DFT results

| Formula | Case | Functional | Remark | Result |
|---|---|---|---|---|
| bare amorphous HfO2 surface | etch step *Hf + *OH + HCl(g) → *Hf-Cl + H2O(g) (HCl turning OH into H2O; once the site has reacted with 1 HCl), 1.19 nm² supercell | RPBE//r²SCAN+rVV10 | not checked against measurements; a barrierless path may exist; a higher saddle may lie on the way; one patch of a glass that a learned potential made | overall activation barrier including product desorption (maximum energy increase from any state to a subsequent one) 0.36 eV |
| Si on W's site in amorphous Ru46W28N26 | mean over sites | PBEsol on r²SCAN geometries | not checked against measurements; a learned potential made the glass; other atoms move most in some hops; some hops end in hardly any well; only 2 sites gave a value; sites were chosen for an easy hop of the host's atom | hopping barrier to a neighbouring vacant W site 0.56 eV |